La3Sc2Ge3 in P63/mcm, neutral N interstitial, 32-atom cell by HSE06 => electronic DOS in a window of about ±0.4 eV centered on the Fermi energy 0.681 states/eV per atom
Ti2Ir6B in P4/mmm, Pd substituting for Ir (13-fold site), 1 in 24 by HISS => electronic DOS in a window of about ±0.4 eV centered on the Fermi energy 0.260 states/eV per atom